Simulation summary

HSE06 run on Ti2MnTe6, As substituting for Te (next to 2 Mn and 1 Ti) in a sheet, substituted fraction x = 1/18 finished: density of states N(E) averaged over approximately E_F ± 0.4 eV = 0.213 states/eV per atom, largest on-site spin moment = 4.169 Bohr magnetons